First-principles data

BiGaFe6 (P-6m2, no. 187), ferromagnetic; PW91 (remark: doubtful: it includes the strain energy of another functional's geometry); formation enthalpy 0.18 eV per atom
GaInSb2 (Cc, no. 9); PET-MAD-S 1.6+D3(BJ) (machine-learned potential); formation enthalpy -0.18 eV per atom
InMgB2C2 (Pmm2, no. 25); DFT (PBEsol); formation enthalpy 0.32 eV per atom
InSbSeTe2, sheet; DFT (PBE); formation enthalpy -0.24 eV per atom
Al2SeS (R3m, no. 160); PBE+D3(BJ); formation enthalpy -0.78 eV per atom
Cu5In4Sn (Cm); PET-OMat-S (machine-learned potential); formation enthalpy 0.07 eV per atom
Nb3Ta2C5 (Amm2, no. 38); PET-OMAD-S (machine-learned potential); formation enthalpy -0.25 eV per atom
Ti2ZrHfO8 (P-4m2, no. 115); r2SCAN meta-GGA (remark: doubtful: it includes the strain energy of another functional's geometry); formation enthalpy -3.48 eV per atom